Simulation summary

Task: estimate the MACE-MPA-0 (machine-learned potential) result for Ca2LaNi [P4mm].
Answer: ΔE$_f$ -0.09 eV atom⁻¹

Q: What does rMS-RPBEl give for Sr8S2Te5Se [Immm] (remark: doubtful: it includes the strain energy of another functional's geometry)?
A: The ΔE$_f$ is -1.86 eV atom⁻¹.

Q: What does PET-OMat-S (machine-learned potential) give for NbSnS$_3$Se [Ima2]?
A: The ΔE$_f$ is -0.62 eV atom⁻¹.

Task: estimate the HSE06 result for Sr$_2$Sb$_2$O$_2$S$_3$ [C2/m].
Answer: ΔE$_f$ -1.58 eV atom⁻¹

Q: What does PET-OMat-S (machine-learned potential) give for GdCu$_2$Ge$_2$ [I4/mmm]?
A: The ΔE$_f$ is -0.51 eV atom⁻¹.

Task: estimate the rev-vdW-DF2 result for Ca$_2$Ni$_2$Zn [Immm] (remark: doubtful: it includes the strain energy of another functional's geometry).
Answer: ΔE$_f$ -0.29 eV atom⁻¹

Task: estimate the LDA result for Ag$_2$GeTe$_3$ [Imm2] (remark: doubtful: it includes the strain energy of another functional's geometry).
Answer: ΔE$_f$ 0.02 eV atom⁻¹

Task: estimate the PBEsol+D3(BJ) result for BaZnGe [P6$_3$/mmc] (remark: doubtful: it includes the strain energy of another functional's geometry).
Answer: ΔE$_f$ -0.51 eV atom⁻¹

Q: What does PBEsol give for NbAu4 [I4/mmm]?
A: The ΔE$_f$ is -0.11 eV atom⁻¹.

Q: What does LDA give for Sb$_5$As$_3$Se$_{12}$ [Pm] (remark: doubtful: it includes the strain energy of another functional's geometry)?
A: The ΔE$_f$ is -0.17 eV atom⁻¹.

Q: What does r²SCAN give for TaRhCuGa [F$\bar{4}$3m]?
A: The ΔE$_f$ is -0.35 eV atom⁻¹.

Task: estimate the BEEF-vdW result for Ca$_2$Cu [Pnma] (remark: doubtful: it includes the strain energy of another functional's geometry).
Answer: ΔE$_f$ -0.12 eV atom⁻¹